First-principles data

When C10CdMn2O10 in P-1 is calculated with TASK (remark: doubtful), the CBM effective mass is 3.33 m0.

When InSbS3Se in P1 is calculated with mTASK (remark: doubtful), the CBM effective mass is 1.81 m0.